Formula, Symmetry, Case, Theory, Remark, Result
SrPtCl₆, "R3̄m, rhombohedral", -, HSE06+D3, doubtful: it relaxed to a cell whose proportions differ from the given one's by over 8%, calculated Eg (direct) 3.155 eV; directionally averaged hole effective mass (harmonic mean) 2.335 m_e
Mg₂SnS₂Te, "I4/mmm, tetragonal", -, HSE06, doubtful: the gap is so narrow that the bands may be crossed or inverted, calculated band gap 0.13 eV
ZnGaSnSb₃, "Imm2, orthorhombic", -, r2SCAN, -, bulk modulus K 49 GPa
Au₃CuS₂, "I4₁/amd, tetragonal", -, PET-MAD-S 1.6 (machine-learned potential), -, enthalpy of formation -0.06 eV/atom
Sr₃PbCu₂O₆, "P1, triclinic", Cm site ordering, r2SCAN, -, mean atomic volume 14.6 Å³ per atom
Mo₅Fe₃, "Cmmm, orthorhombic", -, MACE-MPA-0 (machine-learned potential), -, isotropic shear modulus μ (Hill approximation) 61.55 GPa; isotropic Young's modulus in the Voigt–Reuss–Hill (VRH) scheme 169.1 GPa; Voigt-Reuss-Hill Poisson ratio ν_VRH 0.374; polycrystalline longitudinal sound velocity 5.675 km/s; polycrystalline transverse sound velocity 2.549 km/s; Debye characteristic temperature from elastic data 353.6 K
LaPd2, Fd-3m, on the lattice of YbPd2, v2-sregTM, -, calculated band gap 0.00 eV
Ag₄SnGeSe₂Te₄, "Cm, monoclinic", -, r2SCAN, -, mean atomic volume 30.4 Å³ per atom